Simulation summary

## Sr2(SeO4)2·H2O [P3121]
r2SCAN results
calculated density: 3.68 g cm⁻³
decomposition energy (negative if stable): 22 meV atom⁻¹
E_coh: 4.26 eV/atom

## HgIn15O24 [P-1]
r2SCAN results
calculated density: 7.25 g cm⁻³
E_coh: 4.34 eV/atom

## Ti5Si3N [P63/mcm]
r2SCAN results
calculated density: 4.59 g cm⁻³
decomposition energy (negative if stable): -23 meV atom⁻¹
E_coh: 5.79 eV/atom
N(E_F): 0.43 per eV per atom

## B-type samarium sesquioxide
r2SCANh results
calculated density: 7.78 g cm⁻³
experimental value: density = 7.74 g/cm³ (B, monoclinic)